Calculated properties

K2PuO3 (C2/m) was studied in DFT-r2SCAN, where its magnitude of the Pu spin magnetic moment with spin-orbit coupling equals 3.45 μB and its total m_s (with SOC) equals 3.86 μB per formula unit.

Fr2RbPbF6 (Fm-3m) was studied in DFT-r2SCAN, where its magnitude of the Pb spin magnetic moment with spin-orbit coupling equals 0.17 μB.